| Crystal | Space group | Case | Theory | Result |
|---|---|---|---|---|
| Nb$_{4}$AlGeC$_{2}$ | P$\bar{6}$m2 | - | HSE06 | formation energy -0.7 eV/atom |
| SrZnSSe | R3m | - | B1WC | calculated smallest direct gap 2.713 eV |
| Ba3Ti2O3S4 | P63 | - | r²SCAN | formation energy -2.6 eV/atom |
| Ta$_{5}$Au$_{3}$ | P4/mmm | keeping the Zr$_{5}$Au$_{3}$ lattice | HSE06 | calculated band gap 0.0 eV |
| K$_{2}$PdHg$_{2}$Cl$_{8}$ | C2/m | (100)-plane biaxial strain: +1.5% | GLLB-SC | calculated smallest direct gap 3.463 eV |
| CoNiP | P4/nmm | +3% biaxial strain in the (100) plane, other dimensions held | GGA-PBEsol | calculated band gap 0.0 eV |
| Hf$_{2}$ZnAl | Amm2 | - | r²SCAN+SOC | volume 18 Å³/atom |
| Ni$_{4}$Cu$_{5}$Al$_{3}$ | P3m1 | - | PBEsol+DMFT | calculated band gap 0.0 eV |
| Pt4Cu3 | R3 | - | PET-OMAD-S (machine-learned potential) | formation energy -0.1 eV/atom |
| CaLaIrAu | Amm2 | - | PET-OMat-S (machine-learned potential) | volume 25 Å³/atom |
| Li2SiS2Se | Imm2 | - | WC | calculated smallest direct gap 1.942 eV |
| C$_{6}$H$_{4}$F$_{4}$Br$_{2}$Bi$_{2}$ | P$\bar{1}$ | - | RS-DDH | calculated smallest direct gap 2.573 eV |